Simulation summary

| compound | space group | functional | remark | ω$_{max}$(Γ) [cm-1] |
|---|---|---|---|---|
| pyrochlore Y$_{2}$Hf$_{2}$O$_{7}$ | Fd$\bar{3}$m | r²SCAN | without LO-TO splitting | 811 |
| trirutile NiTa$_{2}$O$_{6}$ | - | r2SCAN+U | without LO-TO splitting | 886 |
| MoTe$_{2}$O$_{7}$ | Pmn2$_{1}$ | r2SCAN+rVV10 | without LO-TO splitting | 920 |
| LiCa3ErO5 | C2, no. 5 | r²SCAN | without LO-TO splitting | 561 |